Computed values

AgCuNiSn (Pmn21), (100) surface, 4.3 Å film by DFT-PBEsol → mean NN distance 2.532 angstrom, film thickness (nucleus to nucleus) 2.487 angstrom, smallest interatomic separation 2.436 angstrom
ScBiAl2O6 (R3), neutral Sc vacancy, 40-atom cell, from the pure elements by LAK (remark: doubtful: it includes the strain energy of another functional's geometry) → formation energy 11.19 eV
monoclinic InGaAlAs3 (Cm, no. 8), (0 1 0) slab, d_slab = 6.2 Å by HSE06@PBE → electron affinity χ 4.41 eV
ilmenite-type LN by PBE+D2 → theoretical smallest direct gap 4.016 eV [experiment: LiNbO3 (R3c): smallest direct gap = 3.8 eV (single crystal, optical absorption)]
silver subfluoride (Ag2F) (P-3m1, no. 164), (11-20) slab, d_slab = 6.1 Å by DFT-PBE → surface energy 0.60 J/m²
half-Heusler ScAuSn (F-43m), (110) surface, 9.1 Å film by PET-MAD-S 1.6 (machine-learned potential) → surface energy 1.39 J/m²
orthorhombic germanium(II) sulfide, two-dimensional crystal, 1 monolayer by vdW-DF (remark: doubtful: it includes the strain energy of another functional's geometry) → ΔE_f -0.31 eV atom⁻¹
A15 Zr3Sn (Pm-3n) by WC → N(E) within ~0.4 eV of E_F 1.305 states/eV per atom
tetragonal Cu2GaBSe4 (I-4, no. 82), (1 0 0) slab, d_slab = 10.8 Å by DFT (LDA) → ionization potential (IP) 5.51 eV
monoclinic Hg3O2Cl2 (P2_1/c, no. 14), (0 0 1) slab, d_slab = 16.0 Å by DFT-PBE (remark: doubtful: the cells may differ in a second way, such as a distortion that only some of them made, so their differences needn't come from the stated change) → surface energy -0.08 J/m²
InGa4P5 (R3m), (11-20) surface, 3.9 Å film by MACE-MPA-0 (machine-learned potential) → surface energy 0.59 J/m²
tetragonal Sc2InN3 (I4/mmm, no. 139), (1 1 0) slab, d_slab = 6.9 Å by DFT (LDA) (remark: doubtful: it includes the strain energy of another functional's geometry) → surface energy 1.39 J/m²
In5GaAlN7 (Cm), As substituting for N (site 2 of 7), 1 in 21 by DFT-PBE → substitutional energy 1.32 eV
tetragonal potassium tetrabromoplatinate (K2PtBr4) (P4/mmm, no. 123), (001) biaxial strain ε_∥ = +2.4%, ordered-cell indexing by DFT-HSE06 → theoretical largest gap near E_F 2.832 eV, theoretical occupied-unoccupied gap 2.832 eV
AlB2-type yttrium diboride, neutral B_i center, -1% biaxial (0001) strain, 36-atom supercell, Y-rich conditions by DFT-PBE → formation energy 3.07 eV
triclinic Fe3Al2Si3 (P-1, no. 2), (1 0 0) slab, d_slab = 8.4 Å by CHGNet 0.3.0 (machine-learned potential) → surface energy 1.39 J/m²